We ran PBE0-D3(BJ)/SMD//B3LYP-D4 on Si-O hydrolysis aided by F⁻ (aqueous, SiO2 modeled as the cluster SiF3-OSiH3) (explicit solvation by 3 further H2O, 1 mol dm⁻³ etchant, associative mechanism as an alternative to the lowest route found) (remark: this method missed its lab check; rough, as a constrained structure stands in for a saddle) and found that its Gibbs free energy of activation ΔG‡ at 25 °C for the greatest climb from the reactants or any previously reached minimum is 38.6 kJ/mol.
We ran ωB97M-V/SMD//B3LYP-D4 on H3PO4-mediated Si–N bond scission in the SiBN model cluster SiF3-NHBH2 in water (3 extra explicit H2O, [etchant] = 1 M, associative pathway) (remark: this method missed its lab check; ωB97M-V's Si-N barriers are far below those from measured etch rates) and found that its Gibbs free energy of activation ΔG‡ at 25 °C for the greatest climb from the reactants or any previously reached minimum is 62.0 kJ/mol, its log10 of the reaction rate per bond in 1/s from the Eyring equation at 25 °C with 1 M etchant is 1.9 and its base-10 logarithm of the second-order rate constant per bond in L/(mol·s) from the Eyring equation at 25 °C and infinite dilution is 1.9.
When the aqueous cleavage of the Si-N bond of SiCl(OH)2-NHSiH3 (a cluster model of nitride with leftover Cl) by HF with H3PO4 (3 further explicit waters, etchant at 1 mol/L, its parts already together, associative path) is calculated with ωB97M-V/SMD//B3LYP-D4 (remark: this method missed its lab check; ωB97M-V's Si-N barriers are far below those from measured etch rates), the Gibbs free energy of activation ΔG‡ at 25 °C for the greatest climb from the reactants or any previously reached minimum is 47.6 kJ/mol and the lg(k/s⁻¹) per bond from Eyring theory at 25 °C and c(preassociated etchant) = 1 mol/L is 4.5.
When In–As bond cleavage in In(OH)2(H2O)-AsH2 (a cluster model of InAs) by OH⁻ in aqueous solution (1 further explicit water, etchant at 1 mol/L, an alternative to the lowest path found, hydrolysis) is calculated with LC-ωPBE-D3(BJ)/SMD//B3LYP-D4 (remark: this method missed its lab check; the metal has fewer neighbors than in many solids, so may react far more easily than its film; the metal may hold too few waters; with so few waters the barrier may be far off; ωB97M-V's barriers on metals are below measured ones), the Gibbs free energy of activation ΔG‡ at 25 °C for the greatest climb from the reactants or any previously reached minimum is 105.4 kJ/mol.
We ran LC-ωPBE-D3(BJ)/SMD//B3LYP-D4 on the aqueous cleavage of the Si-C bond of SiF3-C≡CH (a cluster model of a low-k film, as made or after a plasma) by acid hydrolysis with H3O⁺ (3 extra explicit H2O, [etchant] = 1 M, associative pathway) (remark: this method missed its lab check; probably too high, as the hydronium must stay beside the bond) and found that its Gibbs free energy of activation ΔG‡ at 25 °C for the greatest climb from the reactants or any previously reached minimum is 127.2 kJ/mol and its log10 of the reaction rate per bond in 1/s from the Eyring equation at 25 °C with 1 M etchant is -9.5.
When aqueous H2SO5 oxidation of the Si-C bond in a Si(OSiH3)2(OH)-CH3 cluster representing low-k SiCOH (1 mol dm⁻³ preassociated etchant, 3 further water molecules treated explicitly, oxidation in more than one elementary step) is calculated with ωB97M-V/SMD//B3LYP-D4 (remark: this method missed its lab check; B3LYP-D4 and ωB97M-V disagree, so the saddle may be misplaced; probably too high, as this functional overestimates saddles with a long O-O bond), the Gibbs free energy of activation ΔG‡ at 25 °C for the greatest climb from the reactants or any previously reached minimum is 173.6 kJ/mol and the lg(k/s⁻¹) per bond from Eyring theory at 25 °C and c(preassociated etchant) = 1 mol/L is -17.6.
When the aqueous cleavage of the Ge-Ge bond of GeH2(OH)-GeH3 (a cluster model of germanium) by HF2⁻ with NH4⁺ (3 further explicit waters, etchant at 1 mol/L, its parts already together, an alternative to the lowest path found, associative path) is calculated with r2SCAN-D4/SMD//B3LYP-D4 (remark: this method missed its lab check; rough, as a constrained structure stands in for a saddle; ωB97M-V's barriers for Ge and SiGe are far above those from measured etch rates), the Gibbs free energy of activation ΔG‡ at 25 °C for the greatest climb from the reactants or any previously reached minimum is 130.6 kJ/mol.
When Hf–O bond cleavage in Hf(OH)F2-OHf(OH)3 (a cluster model of HfO2) by F⁻ in aqueous solution (with 3 extra explicit water molecules and 1 M etchant, route where the new group first attaches to the metal) is calculated with PBE0-D3(BJ)/SMD//B3LYP-D4 (remark: this method missed its lab check; the metal has fewer neighbors than in many solids, so may react far more easily than its film; the metal may hold too few waters; ωB97M-V's barriers on metals are below measured ones; forms with a further bridge, which can be much lower, were left out), the Gibbs free energy of activation ΔG‡ at 25 °C for the greatest climb from the reactants or any previously reached minimum is 67.0 kJ/mol and the log10 of the reaction rate per bond in 1/s from the Eyring equation at 25 °C with 1 M etchant is 1.1.
We ran ωB97M-V/SMD//B3LYP-D4 on Sn–O bond cleavage in Sn(OH)F2-OSn(OH)3 (a cluster model of SnO2) by F⁻ in aqueous solution (with 3 extra explicit water molecules and 1 M etchant, route where the new group first attaches to the metal) (remark: this method missed its lab check; the metal has fewer neighbors than in many solids, so may react far more easily than its film; the metal may hold too few waters; ωB97M-V's barriers on metals are below measured ones; forms with a further bridge, which can be much lower, were left out) and found that its Gibbs free energy of activation ΔG‡ at 25 °C for the greatest climb from the reactants or any previously reached minimum is 68.5 kJ/mol and its log10 of the reaction rate per bond in 1/s from the Eyring equation at 25 °C with 1 M etchant is 0.8.
When aqueous-phase oxidation of Si(OH)3-H at the Si-H bond by the ClO⁻ anion (3 extra explicit H2O, [etchant] = 1 M, multistep oxidation pathway) is calculated with DLPNO-CCSD(T)/CBS//B3LYP-D4 plus ωB97M-V/SMD solvation (remark: this method missed its lab check; only the oxidant's O transfer was searched, and its Cl transfer may be much faster), the Gibbs free energy of activation ΔG‡ at 25 °C for the greatest climb from the reactants or any previously reached minimum is 70.3 kJ/mol and the log10 of the reaction rate per bond in 1/s from the Eyring equation at 25 °C with 1 M etchant is 0.5.
We ran PBE0-D3(BJ)/SMD//B3LYP-D4 on the aqueous cleavage of the Si-O bond of Si(OH)F2-OH by two HF (3 additional explicit water molecules, 1 M preassociated etchant, associative pathway) (remark: this method missed its lab check) and found that its Gibbs free energy of activation ΔG‡ at 25 °C for the greatest climb from the reactants or any previously reached minimum is 42.9 kJ/mol and its lg(k/s⁻¹) per bond from Eyring theory at 25 °C and c(preassociated etchant) = 1 mol/L is 5.3.
We ran ωB97M-V/C-PCM//B3LYP-D4 on the aqueous cleavage of the Ta-O bond of TaO(OH)2-OTaO(OH)2 (a cluster model of Ta2O5) by water (6 further explicit waters, in pure water, hydrolysis) (remark: this method missed its lab check; the metal has fewer neighbors than in many solids, so may react far more easily than its film; the metal may hold too few waters; ωB97M-V's barriers on metals are below measured ones; forms with a further bridge, which can be much lower, were left out) and found that its Gibbs free energy of activation ΔG‡ at 25 °C for the greatest climb from the reactants or any previously reached minimum is 87.0 kJ/mol and its base-10 logarithm of the per-bond Eyring rate (s⁻¹) in neat water at 25 °C is -2.4.
When Ga–N bond cleavage in Ga(OH)F(H2O)-NHGa(OH)2(H2O) (a cluster model of GaN) by HF2⁻ in aqueous solution (alternative path (not the lowest found) with the incoming ligand adding to the metal first, 3 extra explicit waters, 1 M etchant) is calculated with r2SCAN-D4/SMD//B3LYP-D4 (remark: this method missed its lab check; the metal has fewer neighbors than in many solids, so may react far more easily than its film; the metal may hold too few waters; ωB97M-V's barriers on metals are below measured ones; forms with a further bridge, which can be much lower, were left out), the Gibbs free energy of activation ΔG‡ at 25 °C for the greatest climb from the reactants or any previously reached minimum is 69.1 kJ/mol.
We ran PBE0-D3(BJ)/SMD//B3LYP-D4 on Si–O bond cleavage in Si(OSiH3)F2-OSiH3 (a cluster model of SiO2) by HF2⁻ in aqueous solution (6 extra explicit H2O, [etchant] = 1 M, associative pathway) (remark: this method missed its lab check) and found that its Gibbs free energy of activation ΔG‡ at 25 °C for the greatest climb from the reactants or any previously reached minimum is 41.9 kJ/mol and its log10 of the reaction rate per bond in 1/s from the Eyring equation at 25 °C with 1 M etchant is 5.4.
When Ti-N bond breaking by aqueous H3PO4 etchant on surface-oxidized Ti nitride (surface cluster model TiF3-NH2) (with 3 extra explicit water molecules and 1 M etchant, route where the new group first attaches to the metal) is calculated with r2SCAN-D4/SMD//B3LYP-D4 (remark: this method missed its lab check; the metal has fewer neighbors than in many solids, so may react far more easily than its film; the metal may hold too few waters; ωB97M-V's barriers on metals are below measured ones), the Gibbs free energy of activation ΔG‡ at 25 °C for the greatest climb from the reactants or any previously reached minimum is 41.0 kJ/mol and the log10 of the reaction rate per bond in 1/s from the Eyring equation at 25 °C with 1 M etchant is 5.6.
We ran r2SCAN-D4/SMD//B3LYP-D4 on the scission of the Si-N bond of Si(OH)3-NHSiH3 (a Si3N4 model cluster) by OH⁻ in aqueous solution (6 extra explicit H2O, [etchant] = 1 M, associative pathway) (remark: this method missed its lab check; ωB97M-V's Si-N barriers are far below those from measured etch rates) and found that its Gibbs free energy of activation ΔG‡ at 25 °C for the greatest climb from the reactants or any previously reached minimum is 62.1 kJ/mol and its log10 of the reaction rate per bond in 1/s from the Eyring equation at 25 °C with 1 M etchant is 1.9.
When the aqueous cleavage of the Zr-O bond of Zr(OH)3-OZr(OH)3 (a cluster model of ZrO2) by acid hydrolysis with H3O⁺ (3 further explicit waters, etchant at 1 mol/L, hydrolysis) is calculated with LC-ωPBE-D3(BJ)/SMD//B3LYP-D4 (remark: this method missed its lab check; the metal has fewer neighbors than in many solids, so may react far more easily than its film; the metal may hold too few waters; ωB97M-V's barriers on metals are below measured ones; forms with a further bridge, which can be much lower, were left out), the Gibbs free energy of activation ΔG‡ at 25 °C for the greatest climb from the reactants or any previously reached minimum is 51.2 kJ/mol and the log10 of the reaction rate per bond in 1/s from the Eyring equation at 25 °C with 1 M etchant is 3.8.
We ran DLPNO-CCSD(T)/CBS//B3LYP-D4 plus ωB97M-V/SMD solvation on Ge–Si bond cleavage in Ge(SiH3)(OH)2-SiH3 (a cluster model of SiGe) by OH⁻ in aqueous solution (no added explicit water, 1 mol L⁻¹ etchant, associative reaction path) (remark: this method missed its lab check; with so few waters the barrier may be far off; ωB97M-V's barriers for Ge and SiGe are far above those from measured etch rates) and found that its Gibbs free energy of activation ΔG‡ at 25 °C for the greatest climb from the reactants or any previously reached minimum is 61.2 kJ/mol and its log10 of the reaction rate per bond in 1/s from the Eyring equation at 25 °C with 1 M etchant is 2.1.
We ran ωB97M-V/SMD//B3LYP-D4 on aqueous-phase Si–C scission by NH2O⁻ in the Si(OH)2F-CH2SiH3 cluster model of SiC or SiCO (3 further explicit waters, etchant at 1 mol/L, a second alternative to the lowest path found, direct path with no adduct) (remark: this method missed its lab check) and found that its Gibbs free energy of activation ΔG‡ at 25 °C for the greatest climb from the reactants or any previously reached minimum is 146.8 kJ/mol.
When the Ge-Ge bond oxidation by aqueous H2O2 in wet etching of germanium (modeled as a Ge(GeH3)3-GeH3 cluster) (concerted oxidation with 3 additional explicit waters, etchant concentration 1 mol L⁻¹) is calculated with r2SCAN-D4/SMD//B3LYP-D4 (remark: this method missed its lab check; another saddle is lower in this method; ωB97M-V's barriers for Ge and SiGe are far above those from measured etch rates), the Gibbs free energy of activation ΔG‡ at 25 °C for the greatest climb from the reactants or any previously reached minimum is 138.8 kJ/mol and the log10 of the reaction rate per bond in 1/s from the Eyring equation at 25 °C with 1 M etchant is -11.5.
We ran ωB97M-V/SMD//B3LYP-D4 on the aqueous cleavage of the Si-O bond of Si(OH)F2-OSi(OH)3 (a cluster model of SiO2) by two HF (3 further explicit waters, etchant at 1 mol/L, its parts already together, an alternative to the lowest path found, associative path) (remark: this method missed its lab check) and found that its Gibbs free energy of activation ΔG‡ at 25 °C for the greatest climb from the reactants or any previously reached minimum is 34.7 kJ/mol.
We ran ωB97M-V/SMD//B3LYP-D4 on the aqueous cleavage of the Ge-H bond of GeH2(GeH3)-H (a cluster model of germanium) by NH2O⁻ (3 further explicit waters, etchant at 1 mol/L, associative path) (remark: this method missed its lab check; ωB97M-V's barriers for Ge and SiGe are far above those from measured etch rates) and found that its Gibbs free energy of activation ΔG‡ at 25 °C for the greatest climb from the reactants or any previously reached minimum is 119.9 kJ/mol, its log10 of the reaction rate per bond in 1/s from the Eyring equation at 25 °C with 1 M etchant is -8.2 and its base-10 logarithm of the second-order rate constant per bond in L/(mol·s) from the Eyring equation at 25 °C and infinite dilution is -8.2.
We ran r2SCAN-D4/SMD//B3LYP-D4 on the scission of the Si-N bond of Si(NH2)(OH)2-NH2 (a Si3N4 model cluster) by H2PO4⁻ in aqueous solution (3 extra explicit H2O, [etchant] = 1 M, associative pathway) (remark: this method missed its lab check; ωB97M-V's Si-N barriers are far below those from measured etch rates) and found that its Gibbs free energy of activation ΔG‡ at 25 °C for the greatest climb from the reactants or any previously reached minimum is 21.8 kJ/mol and its log10 of the reaction rate per bond in 1/s from the Eyring equation at 25 °C with 1 M etchant is 9.0.
When the wet-etch step in which aqueous HF2⁻ and NH4⁺ together break the Mo-O bond of the MoO3 model MoO2(OH)-OMoO2OH (reactants plus 3 explicit H2O, preformed etchant complex conc. 1 M, incoming group attaches to the metal first) is calculated with PBE0-D3(BJ)/SMD//B3LYP-D4 (remark: this method missed its lab check; a lower path may exist; the metal has fewer neighbors than in many solids, so may react far more easily than its film; the metal may hold too few waters; ωB97M-V's barriers on metals are below measured ones; forms with a further bridge, which can be much lower, were left out), the Gibbs free energy of activation ΔG‡ at 25 °C for the greatest climb from the reactants or any previously reached minimum is 29.4 kJ/mol and the lg(k/s⁻¹) per bond from Eyring theory at 25 °C and c(preassociated etchant) = 1 mol/L is 7.6.